Formula & Case & Functional & Remark & d_min(C_ads-Hf_surf) [Å] & d_min(C_ads-O_surf) [Å] & Largest C-H bond length change upon adsorption [Å] \\
\hline
hydroxylated monoclinic HfO₂(-111) (2.3 terminal OH and 2.3 bridging OH per nm²) with adsorbed CH₂ & non-dissociative adsorption, θ = 0.76 nm⁻² & r²SCAN+rVV10 & at best metastable, as a reacted form is lower in r2SCAN+rVV10; a bond of the surface opens & 2.26 & 1.48 & 0.018 \\